Relaxed structures from a DFT study of Al on Cd's site at the Cd core of the Frank partial of interstitial type in CdTe (F-43m)

They can include metastable forms and reference structures, such as a clean host or a free molecule. Learned potentials proposed many of the starting structures, and made any amorphous part.

The defect in the dipole's cell (AlCd311Te312, charge +1), relaxed in r2SCAN:
624
Lattice="24.1519 -24.6526 0.0031 23.9229 24.6526 -0.1369 0 0 18.5481" pbc="T T T"
Te 35.966 -5.006 -0.08
Cd 41.716 2.257 -0.065
Te 33.571 3.293 -0.084
Cd 35.855 5.13 -0.064
Te 28.043 7.09 -0.078
Cd 22.586 8.013 -0.063
Cd 30.723 8.102 -0.106
Te 22.671 10.865 -0.083
Cd 25.367 11.792 -0.101
Cd 17.415 12.188 -0.059
Te 17.384 15.021 -0.081
Te 27.928 -15.617 -0.031
Cd 30.616 -14.768 -0.022
Te 14.681 -12.522 0.001
Te 30.63 -11.946 -0.021
Te 22.636 -11.827 -0.03
Cd 33.399 -11.371 -0.009
Cd 17.249 -11.26 -0.015
Cd 25.303 -10.852 -0.029
Te 33.358 -8.506 0.009
Te 17.358 -8.413 -0.011
Cd 12.05 -8.172 0.016
Te 25.344 -8.009 -0.028
Cd 36.123 -7.976 -0.029
Cd 19.932 -7.166 -0.023
Cd 28.042 -7.113 -0.017
Te 12.22 -5.344 0.047
Cd 6.759 -5.111 0.007
Te 19.965 -4.304 -0.019
Te 28.133 -4.26 -0.03
Cd 30.861 -3.416 0.02
Cd 22.637 -3.307 -0.021
Te 6.714 -2.291 -0.009
Te 30.849 -0.542 0.018
Te 22.613 -0.449 -0.025
Cd 17.049 0.309 -0.022
Cd 25.328 0.465 -0.012
Te 17.014 3.328 0.03
Te 25.303 3.315 -0.038
Cd 28.021 4.237 -0.039
Cd 19.74 4.256 -0.022
Te 19.861 7.14 -0.047
Te 11.856 8.561 0.029
Cd 14.694 8.777 -0.015
Te 14.632 11.654 -0.025
Cd 33.557 0.343 0.09
Cd 11.823 5.801 0.293
Cd 37.738 1.959 0.679
Cd 40.505 -1.368 2.04
Te 8.083 1.551 2.001
Te 43.112 -2.345 2.103
Cd 13.666 -1.039 2.095
Te 40.22 1.401 2.141
Cd 45.556 2.399 2.137
Cd 39.895 5.736 2.116
Cd 24.133 23.217 2.14
Te 40.172 -5.787 2.171
Cd 42.943 -5.149 2.158
Te 16.005 -4.684 2.236
Cd 8.059 -1.247 2.221
Cd 5.378 2.387 2.167
Te 12.862 4.118 2.236
Cd 32.149 4.262 2.234
Te 37.387 4.366 2.164
Te 32.105 7.165 2.209
Cd 26.663 8.018 2.239
Cd 34.54 8.705 2.184
Te 26.726 10.866 2.217
Te 34.679 11.542 2.188
Cd 21.372 11.865 2.238
Cd 29.395 11.886 2.199
Te 21.405 14.702 2.213
Te 29.453 14.74 2.185
Cd 24.099 15.599 2.198
Cd 32.041 15.95 2.178
Cd 16.075 16.045 2.228
Te 24.096 18.431 2.172
Cd 26.753 19.407 2.173
Te 24.248 -23.265 2.266
Te 21.407 -19.444 2.285
Cd 24.03 -18.42 2.282
Te 15.996 -16.097 2.293
Te 31.925 -15.752 2.284
Te 23.967 -15.595 2.285
Cd 18.595 -14.924 2.288
Cd 26.623 -14.632 2.283
Te 34.687 -12.354 2.332
Te 18.65 -12.086 2.296
Cd 13.288 -11.755 2.328
Te 26.637 -11.801 2.29
Cd 21.258 -10.936 2.288
Cd 29.335 -10.931 2.296
Te 37.408 -9.02 2.3
Te 21.309 -8.086 2.291
Te 29.37 -8.09 2.301
Cd 15.941 -7.543 2.276
Cd 32.114 -7.35 2.319
Cd 23.974 -7.085 2.292
Te 8.219 -5.871 2.299
Te 32.159 -4.472 2.325
Te 24.037 -4.234 2.287
Cd 18.558 -3.399 2.301
Cd 26.743 -3.319 2.293
Te 2.846 -2.41 2.307
Te 18.503 -0.511 2.302
Te 26.744 -0.466 2.3
Cd 29.457 0.441 2.345
Cd 21.203 0.474 2.292
Te 21.161 3.336 2.296
Te 29.442 3.299 2.27
Cd 23.897 4.228 2.286
Cd 15.649 4.595 2.273
Te 5.052 5.201 2.26
Cd 7.698 6.09 2.27
Te 23.958 7.079 2.257
Te 15.836 7.518 2.293
Cd 18.591 8.221 2.274
Te 18.639 11.082 2.262
Cd 13.336 12.752 2.289
Te 13.425 -8.917 2.356
Cd 10.794 -4.609 2.361
Cd 34.906 -3.699 2.37
Te 35.038 -0.779 2.352
Cd 10.538 9.47 2.382
Te 10.873 -1.769 2.457
Cd 37.111 0.11 4.257
Te 39.048 -2.035 4.353
Cd 44.388 -1.415 4.434
Te 44.263 1.392 4.415
Cd 41.609 2.301 4.446
Te 41.371 5.09 4.436
Cd 11.781 5.475 4.445
Cd 25.531 -22.245 4.547
Cd 38.902 -4.82 4.532
Te 4.024 1.434 4.476
Cd 8.979 2.358 4.529
Cd 35.882 4.996 4.514
Te 35.979 7.865 4.451
Cd 30.72 8.098 4.526
Cd 38.494 9.259 4.48
Te 30.762 10.972 4.516
Cd 25.372 11.797 4.537
Cd 33.287 12.332 4.51
Te 25.423 14.641 4.515
Te 17.353 15.01 4.547
Cd 28.089 15.635 4.504
Cd 20.105 15.707 4.524
Te 20.094 18.527 4.476
Te 28.099 18.475 4.484
Cd 22.785 19.412 4.482
Te 22.859 22.24 4.454
Te 25.309 -19.42 4.593
Cd 20.071 -18.527 4.596
Cd 27.944 -18.446 4.586
Te 20.002 -15.715 4.608
Te 27.924 -15.624 4.595
Cd 30.607 -14.77 4.583
Cd 22.631 -14.659 4.604
Te 14.699 -12.551 4.627
Te 30.626 -11.948 4.61
Te 22.629 -11.826 4.61
Cd 33.383 -11.313 4.642
Cd 17.248 -11.242 4.603
Cd 25.297 -10.855 4.61
Te 9.499 -9.483 4.646
Te 33.352 -8.467 4.632
Te 17.34 -8.393 4.592
Te 25.335 -8.013 4.612
Cd 36.127 -7.922 4.632
Cd 19.928 -7.181 4.609
Cd 28.033 -7.111 4.62
Cd 6.792 -5.085 4.598
Te 36.066 -5.036 4.638
Te 19.977 -4.319 4.599
Te 28.099 -4.26 4.622
Cd 14.689 -3.941 4.63
Cd 30.828 -3.42 4.644
Cd 22.647 -3.31 4.603
Te 6.835 -2.253 4.564
Cd 4.151 -1.387 4.599
Te 22.628 -0.453 4.601
Te 30.875 -0.54 4.646
Cd 17.098 0.409 4.627
Cd 33.604 0.362 4.641
Cd 25.343 0.459 4.621
Te 25.316 3.31 4.599
Te 33.545 3.308 4.57
Te 16.968 3.369 4.592
Cd 28.037 4.233 4.591
Cd 19.722 4.257 4.606
Te 8.975 5.165 4.595
Te 19.861 7.142 4.595
Te 28.043 7.086 4.556
Cd 22.588 8.013 4.578
Te 11.841 8.321 4.635
Cd 14.645 8.755 4.594
Te 22.676 10.866 4.556
Te 14.588 11.628 4.613
Cd 17.371 12.172 4.571
Cd 12.026 -8.122 4.673
Te 12.135 -5.287 4.748
Te 14.584 -1.082 4.682
Te 11.722 1.759 4.934
Cd 11.548 -1.101 5.083
Cd 37.749 1.98 6.057
Cd 40.512 -1.373 6.66
Cd 45.535 2.375 6.724
Te 40.219 -5.801 6.841
Cd 42.98 -5.152 6.814
Te 43.123 -2.349 6.758
Te 7.688 1.391 6.795
Te 40.452 1.416 6.825
Cd 40 5.785 6.786
Te 32.107 7.176 6.845
Cd 34.578 8.653 6.77
Te 34.694 11.502 6.806
Cd 29.395 11.882 6.835
Te 21.396 14.707 6.844
Te 29.447 14.735 6.824
Cd 24.094 15.603 6.828
Cd 32.024 15.965 6.825
Te 24.095 18.436 6.799
Cd 26.758 19.414 6.795
Cd 24.142 23.24 6.758
Te 24.266 -23.24 6.869
Te 21.386 -19.461 6.91
Te 29.213 -19.402 6.916
Cd 24.008 -18.437 6.902
Te 16.013 -16.054 6.944
Te 31.909 -15.708 6.915
Te 23.963 -15.61 6.918
Cd 18.606 -14.883 6.924
Cd 26.622 -14.656 6.919
Te 34.689 -12.387 6.935
Te 18.644 -12.052 6.928
Cd 13.293 -11.782 6.94
Te 26.623 -11.823 6.926
Cd 29.32 -10.96 6.93
Cd 21.261 -10.925 6.93
Te 21.305 -8.077 6.932
Te 29.343 -8.12 6.936
Cd 15.972 -7.61 6.94
Cd 32.081 -7.377 6.947
Cd 23.972 -7.079 6.93
Te 8.16 -5.858 6.949
Te 16.093 -4.757 6.929
Te 24.02 -4.229 6.932
Cd 18.607 -3.386 6.919
Cd 26.723 -3.312 6.941
Te 2.859 -2.399 6.898
Cd 8.081 -1.424 6.949
Te 18.545 -0.506 6.922
Te 26.755 -0.46 6.942
Cd 21.231 0.477 6.918
Cd 5.085 2.441 6.872
Te 21.158 3.339 6.921
Te 29.441 3.299 6.912
Cd 23.895 4.227 6.913
Cd 32.137 4.282 6.885
Te 37.4 4.614 6.864
Cd 7.719 6.151 6.904
Te 23.964 7.078 6.893
Te 15.811 7.51 6.927
Cd 26.669 8.014 6.877
Cd 18.583 8.227 6.909
Cd 10.539 9.418 6.922
Te 26.727 10.863 6.854
Te 18.625 11.087 6.894
Cd 21.362 11.867 6.869
Cd 13.33 12.762 6.937
Cd 16.068 16.034 6.868
Te 37.403 -9.019 6.954
Te 13.44 -8.946 6.964
Te 32.114 -4.515 6.955
Cd 34.899 -3.883 7.031
Te 34.775 -0.953 7.022
Cd 29.483 0.439 6.965
Cd 15.907 4.551 6.981
Cd 10.691 -4.531 7.083
Te 12.98 4.728 7.099
Te 10.755 -1.761 7.6
Te 12.024 2.141 7.641
Cd 37.045 0.012 8.463
Te 14.537 -0.916 8.82
Cd 9.226 2.519 8.801
Te 39.014 -2.04 8.956
Cd 44.405 -1.421 9.085
Te 44.342 1.387 9.076
Te 41.405 5.071 9.113
Te 35.953 7.939 9.123
Cd 38.487 9.29 9.124
Cd 33.307 12.305 9.129
Te 25.411 14.634 9.147
Cd 28.075 15.623 9.14
Te 20.11 18.541 9.143
Te 28.066 18.46 9.123
Cd 22.804 19.418 9.121
Te 22.883 22.246 9.083
Cd 25.453 -22.232 9.222
Te 25.29 -19.408 9.226
Cd 20.091 -18.518 9.237
Cd 27.926 -18.438 9.233
Te 20.006 -15.708 9.24
Te 27.928 -15.617 9.242
Cd 22.638 -14.661 9.238
Te 22.634 -11.828 9.245
Cd 25.3 -10.854 9.245
Te 25.336 -8.012 9.249
Cd 38.891 -4.824 9.156
Cd 14.662 -3.762 9.156
Cd 4.052 -1.396 9.247
Te 22.617 -0.451 9.249
Cd 17.051 0.309 9.249
Te 3.935 1.424 9.215
Cd 41.701 2.277 9.196
Te 25.309 3.311 9.235
Te 33.554 3.326 9.208
Cd 28.031 4.231 9.227
Cd 19.742 4.256 9.248
Cd 35.855 5.096 9.214
Te 9.059 5.26 9.213
Te 19.863 7.141 9.223
Te 28.048 7.086 9.195
Cd 22.588 8.013 9.208
Cd 30.726 8.104 9.166
Te 22.671 10.865 9.186
Te 30.767 10.974 9.153
Cd 25.367 11.792 9.17
Cd 17.405 12.206 9.217
Te 17.367 15.041 9.196
Cd 20.122 15.722 9.164
Cd 30.616 -14.767 9.251
Te 14.682 -12.525 9.275
Te 30.628 -11.946 9.25
Cd 17.249 -11.26 9.259
Cd 33.394 -11.345 9.252
Te 9.51 -9.505 9.266
Te 33.355 -8.488 9.251
Te 17.358 -8.413 9.264
Cd 12.053 -8.175 9.291
Cd 36.125 -7.919 9.29
Cd 19.932 -7.166 9.252
Cd 28.033 -7.11 9.251
Te 12.222 -5.347 9.32
Cd 6.756 -5.111 9.28
Te 19.968 -4.304 9.257
Te 28.102 -4.259 9.261
Cd 30.831 -3.414 9.262
Cd 22.642 -3.309 9.258
Te 6.712 -2.291 9.265
Te 30.853 -0.534 9.31
Cd 33.572 0.375 9.312
Cd 25.335 0.46 9.253
Te 17.015 3.329 9.301
Te 11.857 8.563 9.301
Cd 14.694 8.791 9.259
Te 14.624 11.669 9.251
Te 36.06 -5.034 9.389
Cd 11.825 5.803 9.568
Cd 37.763 1.976 10.129
Cd 40.451 -1.353 11.269
Te 8.08 1.552 11.274
Te 43.069 -2.333 11.385
Cd 13.667 -1.04 11.367
Te 40.285 1.418 11.445
Cd 5.375 2.389 11.439
Cd 45.547 2.399 11.401
Cd 39.924 5.762 11.4
Cd 32.042 15.949 11.448
Te 24.097 18.432 11.441
Cd 26.754 19.408 11.444
Cd 24.132 23.219 11.415
Te 24.243 -23.263 11.537
Te 40.17 -5.765 11.516
Cd 42.943 -5.139 11.458
Te 16.005 -4.685 11.511
Cd 8.059 -1.247 11.492
Te 12.863 4.119 11.51
Cd 32.137 4.285 11.517
Te 37.399 4.433 11.468
Cd 15.65 4.595 11.544
Te 5.052 5.203 11.533
Cd 7.697 6.093 11.544
Te 23.959 7.079 11.528
Te 32.105 7.18 11.49
Cd 26.665 8.017 11.509
Cd 18.592 8.221 11.543
Cd 34.562 8.687 11.457
Te 26.727 10.866 11.488
Te 18.64 11.082 11.527
Te 34.687 11.528 11.463
Cd 21.373 11.864 11.508
Cd 29.396 11.886 11.471
Te 21.406 14.702 11.478
Te 29.453 14.74 11.456
Cd 24.1 15.6 11.468
Cd 16.073 16.066 11.513
Te 21.405 -19.442 11.555
Cd 24.027 -18.42 11.553
Te 16 -16.076 11.572
Te 31.927 -15.749 11.558
Te 23.969 -15.594 11.559
Cd 18.602 -14.914 11.564
Cd 26.625 -14.63 11.555
Te 34.689 -12.349 11.59
Te 18.651 -12.078 11.572
Cd 13.291 -11.76 11.604
Te 26.641 -11.798 11.564
Cd 21.261 -10.932 11.564
Cd 29.339 -10.926 11.565
Te 37.409 -9.011 11.609
Te 13.427 -8.921 11.63
Te 21.309 -8.083 11.568
Te 29.377 -8.084 11.568
Cd 15.941 -7.544 11.551
Cd 32.121 -7.34 11.551
Cd 23.975 -7.085 11.569
Te 8.219 -5.872 11.57
Cd 10.795 -4.61 11.632
Te 32.174 -4.461 11.578
Te 24.037 -4.234 11.573
Cd 18.557 -3.399 11.575
Cd 26.743 -3.321 11.587
Te 2.844 -2.409 11.581
Te 18.503 -0.512 11.575
Te 26.731 -0.468 11.582
Cd 29.439 0.442 11.601
Cd 21.203 0.474 11.561
Te 21.161 3.335 11.567
Te 29.438 3.301 11.552
Cd 23.898 4.227 11.553
Te 15.837 7.519 11.56
Cd 13.338 12.761 11.575
Cd 34.914 -3.647 11.687
Te 10.873 -1.77 11.728
Te 35.086 -0.734 11.652
Cd 10.539 9.475 11.652
Te 39.002 -1.993 13.622
Cd 44.38 -1.411 13.696
Te 4.021 1.435 13.747
Te 44.288 1.396 13.7
Cd 41.645 2.327 13.736
Te 41.386 5.11 13.723
Cd 11.78 5.475 13.719
Te 35.979 7.85 13.742
Te 22.852 22.242 13.726
Cd 25.528 -22.242 13.816
Te 6.838 -2.253 13.836
Cd 33.508 0.368 13.754
Cd 8.977 2.358 13.802
Cd 35.892 4.97 13.815
Te 28.04 7.092 13.832
Cd 22.589 8.011 13.848
Cd 30.717 8.103 13.806
Cd 38.489 9.253 13.763
Te 22.678 10.864 13.825
Te 30.761 10.975 13.792
Cd 25.374 11.796 13.807
Cd 17.381 12.16 13.843
Cd 33.289 12.33 13.777
Te 25.425 14.639 13.784
Te 17.37 14.997 13.811
Cd 28.091 15.635 13.776
Cd 20.12 15.701 13.796
Te 20.113 18.521 13.755
Te 28.102 18.475 13.754
Cd 22.801 19.414 13.757
Te 25.309 -19.416 13.864
Cd 20.088 -18.516 13.873
Cd 27.945 -18.443 13.858
Te 20.009 -15.705 13.884
Te 27.927 -15.62 13.868
Cd 30.61 -14.764 13.857
Cd 22.639 -14.653 13.878
Te 14.698 -12.555 13.906
Te 30.633 -11.94 13.882
Te 22.636 -11.82 13.885
Cd 33.394 -11.325 13.903
Cd 17.246 -11.243 13.88
Cd 25.304 -10.851 13.883
Te 9.499 -9.485 13.917
Te 33.362 -8.471 13.875
Te 17.339 -8.394 13.869
Cd 12.025 -8.122 13.946
Te 25.346 -8.008 13.888
Cd 36.128 -7.939 13.945
Cd 19.927 -7.181 13.885
Cd 28.046 -7.115 13.886
Cd 6.795 -5.084 13.868
Cd 38.886 -4.761 13.867
Te 19.973 -4.318 13.876
Te 28.131 -4.262 13.913
Cd 14.687 -3.942 13.903
Cd 30.863 -3.431 13.88
Cd 22.642 -3.309 13.882
Cd 4.155 -1.385 13.87
Te 30.834 -0.554 13.935
Te 22.619 -0.452 13.877
Cd 36.956 0.052 13.894
Cd 17.097 0.408 13.899
Cd 25.329 0.465 13.894
Te 25.308 3.315 13.875
Te 33.534 3.3 13.852
Te 16.967 3.368 13.864
Cd 28.025 4.24 13.861
Cd 19.722 4.255 13.876
Te 8.974 5.165 13.869
Te 19.862 7.14 13.864
Te 11.84 8.322 13.906
Cd 14.647 8.742 13.866
Te 14.597 11.615 13.883
Te 12.133 -5.288 14.021
Te 14.584 -1.082 13.955
Te 35.971 -4.968 14.099
Te 11.72 1.759 14.204
Cd 11.547 -1.101 14.354
Cd 37.681 1.871 15.76
Cd 40.514 -1.366 15.911
Te 43.12 -2.352 16.026
Cd 45.553 2.381 16.008
Cd 34.569 8.661 16.043
Cd 24.149 23.241 16.023
Te 24.28 -23.24 16.146
Te 40.232 -5.827 16.105
Cd 42.998 -5.153 16.084
Te 7.686 1.391 16.067
Te 40.485 1.419 16.103
Cd 5.083 2.442 16.144
Cd 40.016 5.781 16.078
Te 32.105 7.169 16.122
Te 26.724 10.866 16.129
Te 34.689 11.508 16.081
Cd 21.37 11.859 16.142
Cd 29.392 11.885 16.111
Te 21.408 14.699 16.115
Te 29.446 14.737 16.099
Cd 24.104 15.6 16.101
Cd 16.103 16.004 16.135
Cd 32.024 15.967 16.096
Te 24.109 18.433 16.071
Cd 26.769 19.414 16.068
Te 21.395 -19.456 16.188
Te 29.211 -19.401 16.189
Cd 24.016 -18.431 16.178
Te 16.013 -16.058 16.225
Te 31.909 -15.707 16.189
Te 23.969 -15.604 16.193
Cd 18.606 -14.884 16.198
Cd 26.629 -14.649 16.193
Te 34.69 -12.389 16.208
Te 18.646 -12.052 16.203
Cd 13.291 -11.78 16.215
Te 26.634 -11.814 16.201
Cd 29.331 -10.953 16.204
Cd 21.262 -10.924 16.204
Te 37.434 -9.048 16.221
Te 13.437 -8.944 16.239
Te 21.309 -8.075 16.206
Te 29.365 -8.107 16.21
Cd 15.969 -7.609 16.215
Cd 32.122 -7.461 16.221
Cd 23.976 -7.077 16.204
Te 8.16 -5.857 16.222
Te 16.088 -4.757 16.204
Te 32.215 -4.556 16.234
Te 24.027 -4.226 16.206
Cd 18.601 -3.385 16.193
Cd 26.728 -3.31 16.216
Te 2.865 -2.399 16.169
Cd 8.081 -1.424 16.223
Te 18.541 -0.505 16.197
Te 26.739 -0.459 16.217
Cd 21.225 0.479 16.194
Te 21.152 3.341 16.196
Te 29.429 3.308 16.188
Cd 23.888 4.231 16.19
Cd 32.128 4.275 16.169
Te 37.411 4.609 16.159
Cd 7.718 6.151 16.177
Te 23.96 7.081 16.168
Te 15.812 7.502 16.2
Cd 26.665 8.018 16.152
Cd 18.585 8.217 16.182
Cd 10.54 9.413 16.196
Te 18.633 11.076 16.165
Cd 13.335 12.723 16.208
Al 34.808 -3.938 16.303
Te 34.738 -1.251 16.302
Cd 29.45 0.458 16.251
Cd 15.906 4.544 16.255
Cd 10.69 -4.53 16.356
Te 12.979 4.725 16.372
Te 10.755 -1.759 16.872
Te 12.021 2.138 16.912
Cd 36.976 -0.213 17.774
Te 14.535 -0.914 18.096
Cd 9.224 2.517 18.074
Te 39.072 -2.066 18.252
Cd 44.421 -1.422 18.342
Te 22.896 22.242 18.349
Cd 38.87 -4.839 18.374
Cd 14.66 -3.76 18.431
Te 44.359 1.385 18.357
Te 41.416 5.055 18.399
Te 35.94 7.962 18.403
Cd 38.486 9.294 18.401
Te 30.764 10.973 18.428
Cd 33.299 12.313 18.401
Te 25.412 14.635 18.425
Cd 28.076 15.623 18.416
Cd 20.137 15.711 18.436
Te 20.126 18.53 18.405
Te 28.069 18.461 18.4
Cd 22.818 19.416 18.392
Cd 25.461 -22.231 18.501
Te 25.292 -19.407 18.503
Cd 20.097 -18.518 18.515
Cd 27.929 -18.437 18.508
Te 20.007 -15.709 18.514
Cd 22.639 -14.661 18.512
Te 9.506 -9.498 18.54
Cd 4.054 -1.398 18.521
Te 3.941 1.423 18.491
Te 9.057 5.259 18.486
